First-principles data

layered hexagonal MgMoN2, (11-20)-oriented surface, 7.2 Å thick film by MS1 -> ionisation energy 3.54 eV
BiSbSe3 (Pmn21), sheet, 2 layers by rVV10 -> ionisation energy 5.36 eV
hexagonal SrHOBr (P63mc), (11-20)-oriented surface, 4.1 Å thick film by HSE06 hybrid DFT -> ionisation energy 7.25 eV
Cs2AgCl (Cmcm), (001) surface, 9.8 Å film by HSE06 hybrid DFT -> ionisation energy 1.97 eV
tetragonal KNaMoO2F4 (P4/nmm), (1 0 0)-oriented surface, 6.0 Å thick film by r2SCAN meta-GGA -> ionisation energy 7.43 eV
monoclinic BiInTe3 (P21/m), sheet, 1-layer-thick film by HISS -> ionisation energy 5.74 eV
rhombohedral CsReF6 (R-3), (11-20)-oriented surface, 8.0 Å thick film by HSE06 hybrid DFT -> ionisation energy 7.33 eV
Ca2AlTaO6 (P21/c), (010) surface, 8.1 Å film by DFT (PBEsol) -> ionisation energy 5.95 eV
Fr2PoCl4Br2 (I4/mmm), (100) surface, 7.7 Å film by DFT (PBEsol) -> ionisation energy 6.86 eV
trigonal Al2BPAs2 (P3m1), (11-20)-oriented surface, 3.7 Å thick film by vdW-DF -> ionisation energy 4.89 eV
tetragonal In4AlP3Sb2 (I-4m2), (1 0 0)-oriented surface, 4.3 Å thick film by AM05 -> ionisation energy 4.58 eV
trigonal TeAsCl (P3m1), sheet, 2L by MS0 (remark: doubtful) -> ionisation energy 3.97 eV